barium indium oxide Ba₂In₂O₅ [C2/m, No. 12], (001) facet, 17.8 Å film by r²SCAN+D3(BJ)-ATM → surface energy 1.2 J/m2
ordered Sc₀.₂In₀.₄Ga₀.₄N [Cm, No. 8] by DFT (PBEsol) (remark: doubtful) → static dielectric constant 12
chalcopyrite ZnSnAs2 [I-42d], Se substituting for Zn, 1 in 10 by HSE12s → calculated widest gap near the Fermi level 0.909 eV, calculated gap between filled and empty levels 0.909 eV [lab value: undoped ZnSnAs2 (I-42d): band gap = 0.7 eV]
intermetallic Sr₆AgPt [R3̄, No. 148] by r2SCAN meta-GGA → calculated band gap 0.0 eV
Cs₂AgAuCl₂F₄ [Fmmm, No. 69] by DFT (PBEsol) → highest zone-centre vibration of the computed cell 510.3 cm⁻¹
ytterbium bromide YbBr₂ [Pnnm, No. 58], (010) facet, 10.1 Å film by DFT (PBEsol) (remark: 4f levels left out) → calculated band gap 4.4 eV
CsZnAs [C2/m], P substituting for As, 1 in 12 by MACE-MPA-0 (machine-learned potential) → substitution energy 0.2 eV
intermetallic Zr₄Ti₄CuAg₃ [I4mm, No. 107] by DFT (PBEsol) → bulk modulus 119 GPa
ordered Cd₀.₈Hg₀.₂S₀.₈Se₀.₂(010) surface [Cm, No. 8], 8.3 Å film by AM05 → electron affinity 4.1 eV
cesium tin mercury telluride Cs₂SnHg₂Te₄ [C2/m, No. 12], (010) facet, 9.4 Å film by HISS+SOC → calculated band gap 1.4 eV
intermetallic TaW₂Mo₃ [P4/mmm, No. 123], neutral antisite W on the Ta sublattice, 24-atom cell, from the pure elements by r2SCAN meta-GGA → formation energy 0.5 eV
anti-CdI2-type Ti2O [P-3m1], N substituting for O, 25% N by HSE06 hybrid DFT → density of states within about 0.4 eV of the Fermi level 0.244 states/eV per atom
intermetallic TiIrAl₂ [I4̄m2, No. 119] by r2SCAN meta-GGA → volume 15 Å³/atom
L21 NbNi₂Ga(110) surface, 8.4 Å film by DFT (PBEsol) → surface energy 2.1 J/m2
intermetallic FePt₂Ni₈ [C2/m, No. 12] by HISS (remark: doubtful: the cells may be in different spin or electronic states, so their differences needn't come from the stated change) → magnetic moment 0.9 μB/atom
intermetallic AuAg₂In(101̄0) surface [P3̄m1, No. 164], 13.1 Å film by HSE06 hybrid DFT → calculated band gap 0.0 eV